DFT results

crystal  space group  case  theory  remark  basal-plane ρe-ph at 300 K [μΩ cm]  300 K lattice-scattering resistivity along c [μΩ cm]  e-ph coupling constant  electron mean free path (EMFP) at 300 K [nm]  observed
Nb1 Si2 Ti2  No. 127  -  r²SCAN  -  21.72  15.21  0.230  9.608  -
cubic zirconium nitride  -  -3% biaxial strain in the (111) plane  r²SCAN  -  12.96  13.83  0.775  5.533  unstrained ZrN (Fm-3m): electron–phonon coupling constant = 0.67; unstrained ZrN (NaCl type, Fm-3m): resistivity = 13.6 μΩ cm (298 K); unstrained ZrN (rock-salt, Fm-3m): resistivity = 13.6 μΩ cm (bulk, approximate)
C2 Ga1 V4 Zn1  No. 187  on the lattice of MgV4GaC2  GGA-PBEsol  -  32.79  93.27  0.342  5.454  -
Ti2Ni  I4/mmm  -  r²SCAN  -  17.88  24.39  0.362  5.745  -
Ti2Ru  P4/mmm  -  GGA-PBEsol  -  32.89  62.71  0.735  3.653  -
Au3 Ni1  No. 123  -  GGA-PBEsol  -  3.207  3.145  0.101  32.54  -
YCdSi  P-62m  -  GGA-PBEsol  -  90.55  75.70  0.676  2.473  -
C15 ZrCo2  Fd-3m  +0.8% uniaxial strain along [001]  GGA-PBEsol  -  43.08  42.27  0.521  2.195  -
B2 Nb1 Ti2  No. 127  on the lattice of Ti2VB2  r²SCAN  -  39.06  17.58  0.659  3.472  -
Al1 Ga1 Ti1  No. 129  -  r²SCAN  -  33.01  27.88  0.380  6.073  -
Al2 Rh1 Ru3 Ti2  No. 123  -  r²SCAN  -  8.328  10.38  0.151  20.54  -
Ag2AlIn  R3m  -  r²SCAN  -  7.475  10.14  0.434  13.10  -
AgGaTe2 (silver gallium telluride)  No. 166  -  r²SCAN  doubtful  76.54  78.07  1.404  1.922  -
As2 N1 Sr4  No. 139  -  r²SCAN  doubtful  46.60  96.96  0.238  7.497  -
Mo1 W5  No. 164  on the lattice of Ta5Mo  GGA-PBEsol  -  7.905  7.991  0.343  12.55  -
Rh1 Sn2  No. 140  -  r²SCAN  -  15.56  30.34  0.443  9.243  -
TiRu4Al3  P4/mmm  -  r²SCAN  -  12.59  12.93  0.343  7.708  -
Al8 Co1 Sc2  No. 123  -  r²SCAN  -  9.439  29.08  0.207  14.45  -
Ba1 Pd2 Zn1  No. 166  -  r²SCAN  -  9.697  30.65  0.245  13.39  -
Cd1 Pt2 Sr1 Zn1  No. 119  on the lattice of SrPt2ZnIn  GGA-PBEsol  -  17.11  9.900  0.302  11.90  -
Mo3 N5 Nb2  No. 187  -  r²SCAN  -  58.95  91.70  1.189  2.246  -
TaWRu4Rh2  P4/mmm  -  r²SCAN  -  13.69  12.85  0.484  7.639  -
Al1 Si1 Ti1  No. 189  on the lattice of ScAlSi  r²SCAN  -  148.0  147.3  1.558  2.136  -
Ge1 Ta1 Ti1  No. 189  -  GGA-PBEsol  doubtful  111.1  153.7  0.406  2.579  -